Calculations on Al2O3/Al0.25Ga0.75N(0001) interface with a nearby aluminum vacancy (3.4 Å into the Al0.25Ga0.75N from interface 1, the Ga face, (0001), of Al0.25Ga0.75N against Al2O3, at a site bonded to 4 N) with HSE06 (remark: one site in one model; this method missed its lab check) yield a vertical trap level above EV of Al0.25Ga0.75N, charge state -2 → -3 of 3.23 eV, a Franck-Condon shift in the final state of the -2 → -3 charge transition of 0.74 eV, a vertical trap level above EV of Al0.25Ga0.75N, charge state -3 → -2 of 1.84 eV, a Franck-Condon shift in the final state of the -3 → -2 charge transition of 0.65 eV and a mass-weighted displacement ΔQ between charge states -2 and -3 of 1.8 amu^½ Å.